DFT results

compound & system & theory & mean length of its Ti-N bonds to the surface (before the kick) [Å] & Ti-O bond length within the group (before the kick) [Å] & initial net Bader charge of the group [e] & pre-kick Bader charge of the kicked Ti [e] & average Bader charge on the bonded N neighbours prior to recoil [e] \\
\hline
initially clean TiN(100) with 2.8 O atoms added per nm² & recoil ejection of TiO from the surface, TiO launched as a whole along the outward normal, its Ti having 5 bonds to surface N and lying 1.65 Å below the outermost atom, 0.71 nm² surface cell, T = 0 K & DFT-r2SCAN & 2.29 & 1.65 & 1.02 & 1.93 & -1.69 \\